Calculations on Sc3HfZr2P6 (C2/m) with r2SCAN meta-GGA yield a ρ of 5.107 g/cm^3, a ⟨dNN⟩ of 2.634 Å, a unit-cell parameter a of 6.466 Å, a cell length b of 11.19 Å, a c of 6.495 Å and a β (conventional cell) of 109.4 degrees.

With PET-OMAD-S (machine-learned potential), we obtain for SiSnO4 (Cmmm) an average volume per atom of 9.9 A^3/atom.

With HSE06 hybrid DFT, we obtain for copper thiophosphate (P-43m) a ΔEf of -0.36 eV per atom.

With N12, we obtain for CuHg2InSe4 (I-42m) (on the lattice of CuHg2GaSe4) a min. optical phonon freq. at Γ (imag. as negative) of 30.39 1/cm.

Calculations on Al₅P₄Sb (Cm) (lattice parameters set to Ga₅P₄Sb values) with optB86b-vdW yield a theoretical VBM–CBM gap of 0.67 eV.

With PBEsol+D3, we obtain for InGaSb₂ (indium gallium antimonide) (P2/m) (lattice parameters set to InAuSb₂ values) (remark: doubtful) an average band velocity magnitude at EF of 8.574 10⁵ m/s.

Calculations on BiRb₂SbO₄ (C2) (-1.5% strain applied along the [100] axis) with r2SCAN meta-GGA yield an average volume per atom of 21.1 A^3/atom.

With HSE06 hybrid DFT, we obtain for In₂BiS (indium bismuth sulfide) (R-3m) (remark: doubtful: it relaxed to a cell whose proportions differ from the given one's by over 8%) a min. optical phonon freq. at Γ (imag. as negative) of 71.40 1/cm.

Calculations on Sn₃Mg₄GeN₈ (P1) with SOGGA yield a theoretical VBM–CBM gap of 1.42 eV.

Calculations on Sr₄AsBiO (I4mm) with DFT-LDA (remark: doubtful: it includes the strain energy of another functional's geometry) yield a ΔEf of -1.70 eV per atom.

With r2SCAN+D3(BJ)-ATM, we obtain for Sr₂CaRuSe₆ (strontium calcium ruthenium selenide) (I4/m) a ΔEf of -1.30 eV per atom.

With r2SCAN+SOC, we obtain for Zr₂SSe₂Te (P3m1) a theoretical VBM–CBM gap of 0.00 eV.

With PET-OMAD-S (machine-learned potential), we obtain for Ga₄S₄TeSe (Imm2) a transverse sound velocity vt of the polycrystalline aggregate of 2.256 km/s and a θD from elastic constants of 254.1 K.

Calculations on FeAs₂O (Pmc2₁) (uniaxial [100] strain of -3.6%, laterally clamped) with rVV10 yield a highest phonon frequency at q = 0 for the cell used in the calculation of 529.7 1/cm, a highest spin moment of any atom of 2.809 μ_B and an axial stress under uniaxial loading (tensile positive) of -4.647 GPa.

With r2SCAN+rVV10, we obtain for strontium iodide (R-3m) (remark: without LO-TO splitting) a maximum zone-center phonon frequency (no LO-TO splitting) of 135 1/cm.

Calculations on MgAg₂SnS₄ (magnesium silver tin sulfide) (P-42m) with DFT (PBEsol) yield a ΔEf of -0.54 eV per atom.